First-principles data

When the reaction O-H* + SiH4 → O-SiH3* + H2 on amorphous Al₂O₃ with 7.2×10¹⁴ OH/cm² (1.11 nm² supercell, gas pressure 10 Pa) is calculated with transition-state theory on HSE06-D3(BJ)//r2SCAN+rVV10 (remark: r2SCAN+rVV10 missed its lab check on sticking probabilities; a higher saddle may lie on the way; an unconfirmed saddle; an upper limit; from a constrained structure, not a true saddle; one patch of a glass that a learned potential made; other bonds change too; the slab has a lower form), the decadic logarithm of the reverse reaction rate constant, k in s⁻¹, at 250 °C is 0.5 and the log10 of the reactive sticking probability at 250 °C is -6.8.
When a short-circuited capacitor of tetragonal P4mm BaTiO₃(001) with TiN(001) electrodes (16 cation planes thick, ending in TiO2 below and BaO above, rock-salt TiN strained to fit the film, abrupt single-domain model, polarized away from the top interface, at the interface that the polarization points away from) is calculated with r2SCAN+rVV10 (remark: not checked against measurements; the electrode is strained by up to 6.1%), the areal density of O(film)–Ti(electrode) contacts is 6.4 per nm², the minimum O(film)–Ti(electrode) interatomic distance d_min is 1.81 Å, the mean contact distance between the film's oxygen and the electrode's titanium atoms is 1.81 Å, the areal density of Ba(film)–Ti(electrode) contacts is 31.8 per nm², the minimum Ba(film)–Ti(electrode) interatomic distance d_min is 3.27 Å and the mean contact distance between the film's barium and the electrode's titanium atoms is 3.62 Å.